Calculated properties

[DFT-HSE06] ZnLiPO4(0 1 0) surface (Pna2_1, #33), O termination above LiZnPO2, from the bulk band edges: ionization potential (IP) = 8.73 eV
[DFT-r2SCAN] LaBiO4 (C2/c), (11-1) surface, ending in O over Bi: occupied surface-state level above the bulk VBM = 0.14 eV, mean of the two principal surface stresses (tension positive) = 1.0 N/m
[r2SCAN+rVV10 with HSE06 band edges] orthorhombic GeS (Pnma, #62), Cl substitutional on S, at the chemical potential limit most favorable to the defect: formation energy with the Fermi level at midgap = 0.92 eV
[DFT-r2SCAN] Sn10Ir4La5(1 0 0) surface (P4/mbm, #127), a half-occupied layer of Sn termination above La: vacuum work function = 3.76 eV
[DFT-r2SCAN] Rh3ScSi7 (R-3c, #167), dilute-limit Ga incorporation (remark: it replaces Si): heat of solution ΔH_sol at the solubility limit = -0.23 eV, volume change = 2.1 Å³ per solute atom
[DFT-r2SCAN] 4H-SiC, Al substitutional on Si next to a P substitutional on C: binding energy of the complex (Al_Si′ + P_C^• → (Al_Si–P_C)^×, positive if bound) = 0.47 eV
[DFT-r2SCAN] Co13Fe2(-1 1 3) surface (P-1, #2), Co13Fe2 termination above Co13Fe2: local magnetic moment of the topmost Co atoms = 1.98 μ_B, local magnetic moment of the topmost Fe atoms = 3.08 μ_B
[DFT-r2SCAN] Ru4Nb5Si4 (I4/m, #87), neutral missing Ru atom, Ru-rich limit: E_f = 2.30 eV
[DFT-r2SCAN] Nb5MoSn2 (P-4m2), (101) surface, ending in NbMo over 2 Nb: vacuum work function = 3.74 eV
[DFT-r2SCAN] HfV2 (I4122), (001) surface, ending in half a plane of V over Hf: vacuum work function = 3.71 eV
[DFT-HSE06] polar orthorhombic HfO2 (Pca2_1, #29), La substitutional on Hf next to a Si substitutional on Hf: metastable transition level ε(-/2-) measured from the VBM = 5.44 eV, metastable transition level ε(-/2-) measured down from the CBM = 0.64 eV
[DFT-r2SCAN] Cr4CoNiS8(3 1 0) surface (F-43m, #216), a half-occupied layer of Cr2S4 termination above 2 S: mean of the two principal surface stresses (tension positive) = -0.3 N/m